Computed values

Cs3KPt2C4 (P3m1) / DFT-r2SCAN / theoretical energy gap: 1.32 eV
Al2GaAs3(100) (Imm2), t_film = 4.1 Å / HSE06@PBE / theoretical energy gap: 2.58 eV
Al6AsP2Sb3 (Cm) / PBE0@PBE / theoretical energy gap: 1.76 eV
Pt2Bi3P (P21) / DFT-PBEsol / theoretical energy gap: 0.00 eV